ωB97X-D3(BJ) predicts that the reactant complex of the gas-phase ligand exchange MoOF4 + Al(N(CH3)2)3 → MoO(N(CH3)2)F3 + Al(N(CH3)2)2F (spin multiplicity 1) has a separation of the aluminum and fluorine atoms between which the reaction forms a bond of 3.51 Å and a MBO(Al–F) for the bond formed during the reaction of 0.00.

HSE06-D3(BJ)//r2SCAN+rVV10 gives the etch step *Ga + *NH2 + HCl(g) → *Ga-Cl + NH3(g) (HCl turning NH2 into NH3) on GaN(10-10) surface with one NH2 on every surface Ga atom and one H on every surface N atom (periodic slab with a lateral area of 0.99 nm²) (remark: not checked against measurements) a reaction energy from separated reactants to separated products of -1.05 eV and a net energy change from separated reactants to separated products at the best site located of -1.20 eV.

r2SCAN+rVV10 on rev-vdW-DF2 geometries predicts that an ordered monolayer of the alcohol C10H5F17O (R-OH → RO* + ½ H2, R = 1H,1H,2H,2H-perfluorodecyl) on adsorbate-free Pt(111) surface (packing density 3.75 molecules/nm², 1 per supercell) (remark: this kind of calculation missed its lab check; such changes were mostly too negative) has a ΔWF upon coating of 0.36 eV.

r2SCAN on r2SCAN+rVV10 geometries gives a surface Ga atom (bonded to 3 As, and to Cl of the adsorbate; 0.6 Å below the adsorbate-free surface's top heavy atom) beside intact adsorbed HfCl4 on clean In0.5Ga0.5As(110) (θ = 0.69 nm⁻²) (remark: the alloy is an ordered stand-in) a net Bader charge of the gallium atom in the ground state of 0.78 e and a Bader atomic charge q(Ga) in the core-hole final state, hole charge counted of 0.72 e.

r2SCAN ΔSCF gives an O atom (of a hydroxyl; neighbours Zn at 2.07 Å (which has 4 O), In at 2.22 Å (6 O), In at 2.35 Å (6 O); H at 1.016 Å; 1.02 Å from the defect) at interstitial H (charge -1; as a hydroxyl; nearest metals Zn at 2.2 Å, Zn at 2.4 Å, In at 2.5 Å, Zn at 2.7 Å and In at 2.7 Å) in amorphous 5:1:6 indium-gallium-zinc oxide (remark: a learned potential made the glass; it may ionize in a larger cell; metals trap two of the electrons, and in HSE06 such forms are almost never as stable as charge +1; without the cell's charged background, about 0.2 eV higher per unit of positive charge) an oxygen 1s core-level binding energy minus its mean value in the film without defects of 1.11 eV.

HSE gives substitutional bismuth neighboring substitutional carbon in Si (charge 0, spin 1/2, about C3v symmetry, nucleus: Si with 4 Si at 2.35 to 2.36 Å, 3.45 Å from the atom with the most spin, mean of 3 alike) (remark: the isotropic part lacks core polarization) a Si-29 contact hyperfine constant of -11.7 MHz and a b(²⁹Si) (A∥ = a + 2b) of -0.84 MHz.

r²SCAN predicts that NiAl (CsCl prototype), Σ3 (112)[1-10] symmetric tilt grain boundary, W on Ni site (Ni substitutional site, 2.4 Å off the boundary plane, 1 solute/0.80 nm²) (remark: not checked against measurements) has a segregation energy relative to a substitutional site in bulk NiAl (negative = favorable segregation) of -0.05 eV.

HSE gives near-interface V_Ga, fully strained (pseudomorphic) Al0.25Ga0.75N on GaN(0001) (4.2 Å from interface 1 toward the Al0.25Ga0.75N interior, Ga-face ((0001)) GaN abutting Al0.25Ga0.75N, 4 N neighbour shell) (remark: one site in one model; the defect moves or rebonds away from this site) a net spin moment of the cell at charge +4 of 1 μB, a closest N–N distance across the vacancy at charge +4 of 1.26 Å and a largest Hirshfeld-projected spin on any one atom, an N atom, charge state +4 of 0.75 μB.

HSE gives an O vacancy holding one H in amorphous In-Sb oxide (In:Sb = 5:1) (mean over sites) (remark: a learned potential made the glass; not checked against measurements; the RPA puts such levels lower in energy; some of its traps are shallow in r2SCAN, and may ionise in a larger cell) an Ec − ε(-/+) of -0.81 eV and an Ec − E(+1/-1), both charge states taken after any downhill hop of -1.15 eV.

r²SCAN predicts that Mn-doped InP (F-43m, 6.1×10²⁰ cm⁻³, 3.12% of In sites substituted) (neutral dopant array, unrelaxed cell (undoped r2SCAN+rVV10 lattice), site symmetry -43m, SOC off) (remark: the same calculation in HSE06 missed its lab check; the mass is rough, as the band is strongly mixed) has a hole optical effective mass of 0.577 m_0 and a Drude plasma frequency of 1.21 eV.

r²SCAN gives a carbon antisite on the silicon site neighboring a vacancy on the silicon sublattice in 4H-SiC (space group P63mc, No. 186) (h-site Si next to h-site Si, N↑ − N↓ equivalent to 1 μB with defect charge +1 and 0 μB with defect charge 0) (remark: the same atoms are lower as another defect; may be a broken-symmetry spin state; the spin is unsure; such barriers missed their lab check, and real ones can be far lower) a classical activation energy for hole capture at charge 0, from the CC diagram of 0.07 eV.

CCSD(T)//ωB97X-D3(BJ) predicts that the gas-phase ion-pair formation e⁻ + LaEt3 → LaEt2⁺ + C2H5⁻ + e⁻ (remark: not checked against measurements) has a thermodynamic threshold (T = 0 K) of 7.58 eV.

r2SCAN+rVV10 predicts that the etch step *SbH2 + *SbH → *Sb + SbH3(g) (SbH3 forming from SbH2 and a neighbouring SbH; once the site has reacted with 3 HBr) on clean GaSb(110) surface (periodic slab with a lateral area of 1.58 nm²) (remark: the initial surface may have a lower form; the path doesn't form the gaseous product) has a ZPE correction to the activation barrier of -0.06 eV.

r2SCAN+rVV10 predicts that the reaction O-H* + GeF4 → O-GeF3* + HF (first ligand exchange) on hydroxylated α-Al2O3(0001) with 15.3 bridging OH per nm² (periodic cell with a 1.37 nm² cross section) has a length of the newly formed Ge–O bond in the product of 1.70 Å.

rev-vdW-DF2 predicts that H2(ads) on Ir(100) (remark: some starts fell apart, so it may be short-lived) has a ΔZPE of adsorption of 0.03 eV, a net charge of the adsorbed species by Bader analysis of -0.01 e, a ΔΦ upon adsorption (1 adsorbate per 1.19 nm²) of -0.03 eV and a top harmonic vibrational frequency of the adsorbed species of 4215 cm^-1.

optB88-vdW//rev-vdW-DF2 gives adsorbed cyclo[C(CH3)CH2CH2CH2CH2] on Al-terminated ZrAl3(110) in the D0₂₃ structure (remark: the same calculation in rev-vdW-DF2 missed its lab check) a formation energy (reference species: CH4(g), H2(g)) of 3.95 eV.

PBEsol on HSE06 geometries predicts that Cr on Sn's site in rutile SnO2 (space group P42/mnm) (charge +1, spin 1/2, about D2h symmetry, nucleus: Sn with 6 O at 2.05 to 2.15 Å, 3.69 Å from the atom with the most spin, mean of 4 alike) (remark: the ground state is unsure; the isotropic part lacks core polarization) has an isotropic component of the tin-119 hyperfine tensor of -31.8 MHz and a ¹¹⁹Sn dipolar hyperfine coupling T (A∥ = a_iso + 2T) of -1.13 MHz.

rev-vdW-DF2 gives the band of the bend of OH bonded to Si (mixed with the Si-O stretch of OH bonded to Si; motion of the slab's own bonds; the lower in wavenumber of 2 such; one mode per cell) at the reacting site after the step O-SiMe3* + Sn(NMe2)4 → O-Sn(NMe2)3* + SiMe3(NMe2) (earlier: SiMe3(NMe2) binds at O-H and loses NMe2 as HNMe2) on (101) surface of α-cristobalite SiO2 with 4.9 Q³ silanols/nm² (lateral cell size 1.6 nm²) (remark: such values missed their lab check in r2SCAN+rVV10; the product may have lower forms) a harmonic vibrational frequency of 969 cm^-1.

LAK ΔSCF on r2SCAN geometries gives the O atom (of those within 4 Å) whose 1s level changes most at an O vacancy holding one H (charge -1; with two electrons trapped on metals) in amorphous 3:1:1 indium-gallium-zinc oxide (remark: not checked against measurements; a learned potential made the glass; without the cell's charged background, about 0.2 eV higher per unit of positive charge; most sites may ionize in a larger cell; some sites aren't minima in HSE06; some sites include a lasting rearrangement of the glass; most sites are probably less stable than at charge +1) an O 1s BE shift vs. the defect-free film's O mean (average of 30 sites) of -0.43 eV, a lowest O 1s core-level shift among 30 sites, relative to the mean O 1s binding energy of the defect-free film of -1.53 eV, an Eb(O 1s, highest of 30 sites) − Eb(O 1s, defect-free film mean) of 0.58 eV, an average O 1s binding energy of the 3 sites bonded to 2 In and 1 Ga minus the average for O in the defect-free film of -0.02 eV, an average O 1s binding energy of the 3 sites bonded to 2 In and 1 Zn minus the average for O in the defect-free film of -1.09 eV and an average O 1s chemical shift for oxygen bonded to 3 In (4 sites, relative to the mean oxygen binding energy in the defect-free film) of -0.65 eV.

r2SCAN ΔSCF predicts that germanium-site aluminum neighboring germanium-site antimony in rutile GeO2 (charge 0, atom: O with 1 Ge at 1.89 Å, 1 Al at 1.90 Å and 1 Sb at 1.93 Å, 1.9 Å from the defect) (remark: such values missed their lab check) has an EB(O 1s) − EB(O 1s, perfect crystal) of 0.00 eV, an initial-state contribution to the O 1s core-level shift relative to the perfect crystal of -0.13 eV and a final-state term of the O 1s CLS (referenced to the defect-free bulk) of 0.13 eV.

rev-vdW-DF2 predicts that Co(CH2CHCH2)(CO)3* → Co(CH2CHCH2)(CO)2* + CO* on H-precovered, Si-terminated CoSi2(111) (8.1 H/nm²) (simulation cell of 1.49 nm² in the surface plane) (remark: this method missed its lab check on clean surfaces' barriers; the layer has a lower arrangement that the search missed) has an Ea from the adsorbed reactant of 0.21 eV.

r²SCAN gives wurtzite ZnO with Ca on 8.33% of the cation sites ((0001) film at +3% biaxial strain, one quasi-random Zn44Ca4O48 cell, lowest unconstrained path found for polarization reversal in 48 formula units) (remark: not checked against measurements) a polarization switching barrier of 38.6 meV per formula unit.

PBE0-D3(BJ)/SMD//B3LYP-D4 gives the aqueous cleavage of the Si-N bond of SiF3-N(CH3)2 (a cluster model of SiCN) by F⁻ (3 further explicit waters, etchant at 1 mol/L, associative path) (remark: this method missed its lab check; the change with temperature is unreliable; rough, as its top isn't a saddle; ωB97M-V's Si-N barriers are far below those from measured etch rates) a log10 k (Eyring, per bond, k in s⁻¹, 80 °C, 1 M etchant) of 5.2.

rev-vdW-DF2 predicts that NiHCl adsorbate on Ni2Al3(10-11), Al-terminated (remark: this method missed its lab check) has an energy of formation from Ni(s) and HCl(g) of -2.65 eV.

r²SCAN gives Au on Mo's site in amorphous MoN (mean over sites) (remark: not checked against measurements; a learned potential made the glass) a substitution energy with bulk Au and bulk Mo as reference states of 3.16 eV.

optB88-vdW//rev-vdW-DF2 gives SiH2I2 adsorbed on Ni-terminated δ-Ni2Si(100) (axes b < a < c) precovered with 22.9 Ni per nm² (simulation cell of 1.05 nm² in the surface plane) (remark: the same calculation in rev-vdW-DF2 missed its lab check on clean surfaces; it may split as it lands) an E_ads (negative if bound) of -1.60 eV.

PBEsol on HSE06 geometries predicts that yttrium-site bismuth in cubic Y2O3 (space group Ia-3, No. 206) (charge -1, spin 1/2, on the Y site with 6 O at a mean 2.28 Å, about C3 symmetry, nucleus: Y with 6 O at 2.24 to 2.34 Å, 3.74 Å from the atom with the most spin, mean of 3 alike) (remark: this charge is never the stable one) has a spin-up minus spin-down electron count in the atom's Voronoi cell of 0.033 electrons.

r2SCAN+rVV10//rev-vdW-DF2 predicts that TiCl4* → TiCl3* + Cl* on the Al-terminated Al3Ti(110) surface with 3.6 CH3CH(CH2)CH3/nm² preadsorbed (simulation cell of 1.4 nm² in the surface plane) (remark: the same calculation in rev-vdW-DF2 missed its lab check on clean surfaces' barriers; the layer rearranges into a higher form than its reference, and a lower one may exist; getting through the layer probably has a higher barrier) has an Ea from the adsorbed reactant of 0.70 eV and a TS energy vs. gas-phase reactant of 0.11 eV.

harmonic transition-state theory on RPBE//rev-vdW-DF2 gives the reaction MoCp(CO)2(NO)* → MoCp(CO)2* + NO* on Mo(111) (remark: an adsorbate's ring lies on the surface, and has nearly left its metal; it probably has a faster way to split) a lg(k_fwd/s⁻¹) at 200 °C of 13.0, a lg(k_fwd/s⁻¹) at 300 °C of 13.0 and a lg(k_fwd/s⁻¹) at 400 °C of 13.0.

HSE06 on r2SCAN geometries predicts that an O atom (bonded to 1 In, 1 Ga and 1 Zn; 3.40 Å from the defect) at an O vacancy with one H 3.5 Å away (charge -1; as H on metal; the missing O was bonded to 3 In and 1 Zn; the metals nearest to the vacant site are Zn at 1.5 Å, Zn at 1.7 Å, Zn at 1.8 Å, Zn at 2.4 Å and Zn at 3.2 Å) in amorphous-phase InGaZnO4 (remark: such values missed their lab check; a learned potential made the glass; metals trap two of the electrons, and in HSE06 such forms are almost never as stable as charge +1; includes a lasting rearrangement of the glass) has an oxygen-17 quadrupolar coupling C_Q of 4.77 MHz.

PBEsol ΔSCF on r2SCAN+rVV10 geometries predicts that a surface Ge atom (bonded to 3 Ge, and to N of the adsorbate; 1.6 Å below the adsorbate-free surface's top heavy atom) beside reacted Hf(NMe2)4 (turned into C8H26HfN4O (with H2O from the slab, on Ge and O)) on dimerized Ge(100) (2×1) fully covered by OH/H pairs, one per dimer, with the OH groups in line along one side of the row (θ = 0.78 nm⁻²) (remark: its lab check passed, but had no case like this; a 3p hole stands in for the 3d one; other products may be lower) has a Ge 3d5/2 binding energy (referenced to the vacuum level of the adsorbate-free surface, calibrated to one measured line) of 34.24 eV and a XPS chemical shift of Ge 3d5/2 from the substrate component of 0.37 eV.

TASK predicts that a near-interfacial V_Si center in a Si3N4-on-Si(001) stack (3.8 Å from interface 1 into the Si, bonded to 4 Si atoms) (remark: one site in one model; one charge is only metastable; the defect moves or rebonds away from this site; includes a wider rearrangement of the stack; the carrier is trapped on other atoms nearby; not converged with the cell's size; the same calculation in HSE06 missed its lab check) has a thermodynamic transition level ε(+2/0) relative to the Si valence band maximum of -0.08 eV.